Calculated properties

formula, system, functional, remark, IR intensity per cell with the field normal to the surface [km/mol]
(101)-oriented alpha-cristobalite SiO2 with 4.9 Q3 Si-OH surface sites per nm², "band of the bend of OH bonded to Al (mixed with the motion of the slab's own bonds; the lower in wavenumber of 2 such; one mode per cell) at the reacting site before the step Al-O-H* + HfCl4 → Al-O-HfCl3* + HCl (earlier: AlMe3 monomer binds at O-H and loses Me as CH4, then H2O replaces the grafted group's Me with OH, releasing CH4 (twice)), slab model with a cell area of 1.6 nm²", r2SCAN+rVV10, "not checked against measurements; less sure, as it couples to atoms that were held", 0.0